{"formula": "trigonal BeZn3Te4", "sg": "P3m1, trigonal", "case": "+1.8% [1-100]/[0001] shear strain", "xc": "HSE", "calculated band gap E_g [eV]": 2.5}
{"formula": "monoclinic WMo3S6Se2", "sg": "Pm, monoclinic", "case": "uniaxial [010] strain of +1%, laterally clamped", "xc": "PBE0@PBE", "calculated band gap E_g [eV]": 2.0}
{"formula": "orthorhombic HfTaSi", "sg": "Ima2, orthorhombic", "xc": "r²SCAN", "calculated band gap E_g [eV]": 0.0}
{"formula": "hexagonal In2SeS", "sg": "P-6m2, hexagonal", "case": "biaxially strained by +2% in the (0001) plane", "xc": "r2SCAN+rVV10", "calculated band gap E_g [eV]": 0.6}
{"formula": "anti-Ruddlesden-Popper Ca4Sb2O", "sg": "I4/mmm", "xc": "LDA", "calculated band gap E_g [eV]": 0.7}
{"formula": "orthorhombic CoAuSn8", "sg": "C222, orthorhombic", "xc": "optB86b-vdW", "calculated band gap E_g [eV]": 0.0}
{"formula": "WSTe", "case": "sheet", "xc": "HSE", "calculated band gap E_g [eV]": 1.7}
{"formula": "rhombohedral SrSc2TiO6", "sg": "R32, rhombohedral", "xc": "revPBE", "calculated band gap E_g [eV]": 2.3}
{"formula": "tetragonal TaVSe5", "sg": "I4mm, tetragonal", "case": "under 4 GPa pressure", "xc": "LAK", "calculated band gap E_g [eV]": 0.0}
{"formula": "ScBCO", "case": "2D sheet", "xc": "HSE", "calculated band gap E_g [eV]": 1.2}
{"formula": "rhombohedral ScYO3", "sg": "R-3, rhombohedral", "case": "at the lattice parameters of ScInO3", "xc": "GGA-PBE", "calculated band gap E_g [eV]": 4.6, "experimental value": "ScYO3 (phase not stated): band gap = 5.8 eV (film, co-sputtered on Ge)"}
{"formula": "SnSi3C4", "sg": "Amm2", "case": "+4.5% uniaxial strain along [001]", "xc": "LDA", "calculated band gap E_g [eV]": 0.6}